DFT results

Calculations on ordered TlI₀.₅Cl₀.₅ (R3m) with r2SCAN+rVV10 yield a shortest Tl–Cl distance of 3.18 angstrom and a shortest Tl–I distance of 3.46 angstrom. With r2SCAN, we obtain for Ca2 Ir1 Rh1 Zn1 (Imm2) a shortest Ir–Zn distance of 2.55 angstrom, a shortest Rh–Ir distance of 2.56 angstrom and a shortest Ca–Ir distance of 3.02 angstrom. With r2SCAN, we obtain for Zr2TiRh3 (Immm) a shortest Ti–Rh distance of 2.59 angstrom and a shortest Zr–Rh distance of 2.74 angstrom. Calculations on Pd6CuIn (P4/mmm) with r2SCAN yield a shortest Pd–Cu distance of 2.71 angstrom, a shortest Pd–Pd distance of 2.71 angstrom and a shortest Pd–In distance of 2.79 angstrom. Calculations on F6 Fr2 Li1 Tl1 (Fm3̄m) with r2SCAN yield a shortest Tl–F distance of 2.20 angstrom, a shortest Li–F distance of 2.26 angstrom and a shortest Fr–F distance of 3.15 angstrom. Calculations on Ag2 Ca3 Sb4 Zn2 (P3̄m1) with r2SCAN+rVV10 yield a shortest Ag–Sb distance of 2.67 angstrom, a shortest Zn–Sb distance of 2.75 angstrom and a shortest Ca–Sb distance of 3.23 angstrom. Calculations on LaMgIr (Pnma) with r2SCAN yield a shortest Mg–Ir distance of 2.78 angstrom and a shortest La–Ir distance of 3.01 angstrom. Calculations on La3 Ni2 Rh1 Sn3 (P6̄2m) with r2SCAN yield a shortest Rh–Sn distance of 2.80 angstrom, a shortest Ni–Sn distance of 2.86 angstrom and a shortest La–Ni distance of 3.07 angstrom. Calculations on FrGdO2 (P63/mmc) with r2SCAN yield a shortest Gd–O distance of 2.38 angstrom and a shortest Fr–O distance of 3.15 angstrom. Calculations on ordered CaCu₂Sn₀.₅Ge₁.₅ (P4̄m2) with r2SCAN yield a shortest Cu–Ge distance of 2.38 angstrom, a shortest Cu–Sn distance of 2.59 angstrom and a shortest Ca–Ge distance of 3.16 angstrom. With r2SCAN, we obtain for Rh4PdPt8 (C2/m) a shortest Rh–Pt distance of 2.72 angstrom, a shortest Pt–Pt distance of 2.75 angstrom and a shortest Pd–Pt distance of 2.76 angstrom. With r2SCAN, we obtain for Ca1 Ge7 Ir3 (R3̄c) a shortest Ir–Ge distance of 2.51 angstrom and a shortest Ca–Ir distance of 3.19 angstrom. Calculations on Ba3 Nb2 O9 Sn1 (P3̄m1) with r2SCAN yield a shortest Nb–O distance of 1.90 angstrom, a shortest Sn–O distance of 2.38 angstrom and a shortest Ba–O distance of 2.88 angstrom. With r2SCAN, we obtain for CaAuSi (C2/m) a shortest Si–Si distance of 2.39 angstrom, a shortest Au–Si distance of 2.53 angstrom and a shortest Ca–Au distance of 3.06 angstrom. With r2SCAN+U, we obtain for B2 Mg1 Mn2 O6 (R3) a shortest B–O distance of 1.38 angstrom, a shortest Mg–O distance of 2.03 angstrom and a shortest Mn–O distance of 2.09 angstrom. With r2SCAN, we obtain for Ga3 Hf2 Zn3 (Pmmm) a shortest Zn–Ga distance of 2.78 angstrom and a shortest Hf–Ga distance of 2.81 angstrom.